First-principles data

ordered Mg₀.₅Cd₀.₅Te (space group R3m) by r2SCAN+rVV10 shifted to the HSE06 gap → theoretical excess of the optical onset over the energy gap 0.04 eV, direct-transition absorption onset at α = 10 × 10⁴ cm⁻¹ 3.19 eV, absorption coefficient at 589 nm from direct transitions 0.00 per μm, ideal PCE at 0.5 μm absorber thickness (direct transitions only) 16.8 %
Bi₂Cu₂O₂TeS (space group P4mm) by r2SCAN shifted to the HSE06 gap → theoretical excess of the optical onset over the energy gap 0.56 eV, direct-transition absorption onset at α = 10 × 10⁴ cm⁻¹ 2.03 eV, absorption coefficient at 589 nm from direct transitions 14 per μm, ideal PCE at 0.5 μm absorber thickness (direct transitions only) 11.4 %
Cs₃NbF₇ (space group Cm) by r2SCAN shifted to the HSE06 gap → theoretical excess of the optical onset over the energy gap 5.22 eV, direct-transition absorption onset at α = 10 × 10⁴ cm⁻¹ 7.88 eV, absorption coefficient at 589 nm from direct transitions 0.00 per μm, ideal PCE at 0.5 μm absorber thickness (direct transitions only) 0.5 %
K₂TlTiBr₆ (space group P1̄) by r2SCAN+U+rVV10 shifted to the HSE06 gap → theoretical excess of the optical onset over the energy gap 0.28 eV, direct-transition absorption onset at α = 10 × 10⁴ cm⁻¹ 3.97 eV, absorption coefficient at 589 nm from direct transitions 0.00 per μm, ideal PCE at 0.5 μm absorber thickness (direct transitions only) 4.3 %
yttrium sesquitelluride (Y₂Te₃) (space group R3̄m) by r2SCAN+rVV10 shifted to the HSE06 gap → theoretical excess of the optical onset over the energy gap 0.77 eV, direct-transition absorption onset at α = 10 × 10⁴ cm⁻¹ 2.43 eV, absorption coefficient at 589 nm from direct transitions 0.00 per μm, ideal PCE at 0.5 μm absorber thickness (direct transitions only) 10.0 %
Fr₂CrSe₂ (space group Ibam) by r2SCAN+rVV10 shifted to the HSE06 gap → theoretical excess of the optical onset over the energy gap 0.02 eV, direct-transition absorption onset at α = 10 × 10⁴ cm⁻¹ 3.73 eV, absorption coefficient at 589 nm from direct transitions 0.00 per μm, ideal PCE at 0.5 μm absorber thickness (direct transitions only) 15.8 %
Sr3NiInO6 (space group P21/c) by r2SCAN+U shifted to the HSE06 gap → theoretical excess of the optical onset over the energy gap 0.15 eV, direct-transition absorption onset at α = 10 × 10⁴ cm⁻¹ 2.61 eV, absorption coefficient at 589 nm from direct transitions 0.00 per μm, ideal PCE at 0.5 μm absorber thickness (direct transitions only) 8.7 %
Mo₃Se₄S₂ (space group P3m1) by r2SCAN+rVV10 shifted to the HSE06 gap → theoretical excess of the optical onset over the energy gap 0.89 eV, direct-transition absorption onset at α = 10 × 10⁴ cm⁻¹ 2.01 eV, absorption coefficient at 589 nm from direct transitions 13 per μm, ideal PCE at 0.5 μm absorber thickness (direct transitions only) 11.1 %
Li₂Ba₂BiP (space group P6̄m2) by r2SCAN+rVV10 shifted to the HSE06 gap → theoretical excess of the optical onset over the energy gap 0.31 eV, direct-transition absorption onset at α = 10 × 10⁴ cm⁻¹ 1.97 eV, absorption coefficient at 589 nm from direct transitions 19 per μm, ideal PCE at 0.5 μm absorber thickness (direct transitions only) 23.5 %
RbCu₂TaTe₄ (space group Ama2) by r2SCAN+rVV10 shifted to the HSE06 gap → theoretical excess of the optical onset over the energy gap 0.23 eV, direct-transition absorption onset at α = 10 × 10⁴ cm⁻¹ 2.40 eV, absorption coefficient at 589 nm from direct transitions 2.8 per μm, ideal PCE at 0.5 μm absorber thickness (direct transitions only) 19.9 %
TlEu(SO₄)₂ (space group P2/c) by r2SCAN shifted to the HSE06 gap → theoretical excess of the optical onset over the energy gap 0.06 eV, direct-transition absorption onset at α = 10 × 10⁴ cm⁻¹ 2.96 eV, absorption coefficient at 589 nm from direct transitions 0.00 per μm, ideal PCE at 0.5 μm absorber thickness (direct transitions only) 7.8 %
PbEu(OH)₂Br₂ (space group Cm) by r2SCAN shifted to the HSE06 gap → theoretical excess of the optical onset over the energy gap 0.07 eV, direct-transition absorption onset at α = 10 × 10⁴ cm⁻¹ 1.90 eV, absorption coefficient at 589 nm from direct transitions 9.6 per μm, ideal PCE at 0.5 μm absorber thickness (direct transitions only) 25.5 %
Pb2Bi2S5 (space group P-3m1) by r2SCAN+rVV10 shifted to the HSE06 gap → theoretical excess of the optical onset over the energy gap 0.30 eV, direct-transition absorption onset at α = 10 × 10⁴ cm⁻¹ 1.84 eV, absorption coefficient at 589 nm from direct transitions 8.3 per μm, ideal PCE at 0.5 μm absorber thickness (direct transitions only) 26.6 %
Pb₂CdS₃ (space group Imm2) by r2SCAN shifted to the HSE06 gap + spin-orbit coupling → theoretical excess of the optical onset over the energy gap 0.16 eV, direct-transition absorption onset at α = 10 × 10⁴ cm⁻¹ 1.96 eV, absorption coefficient at 589 nm from direct transitions 16 per μm, ideal PCE at 0.5 μm absorber thickness (direct transitions only) 25.9 %
BaAgP (space group I41md) by r2SCAN+rVV10 shifted to the HSE06 gap → theoretical excess of the optical onset over the energy gap 0.16 eV, direct-transition absorption onset at α = 10 × 10⁴ cm⁻¹ 1.85 eV, absorption coefficient at 589 nm from direct transitions 23 per μm, ideal PCE at 0.5 μm absorber thickness (direct transitions only) 23.8 %
NaFeI₄ (space group I4̄) by r2SCAN+U+rVV10 shifted to the HSE06 gap → theoretical excess of the optical onset over the energy gap 0.00 eV, direct-transition absorption onset at α = 10 × 10⁴ cm⁻¹ 2.47 eV, absorption coefficient at 589 nm from direct transitions 0.00 per μm, ideal PCE at 0.5 μm absorber thickness (direct transitions only) 14.0 %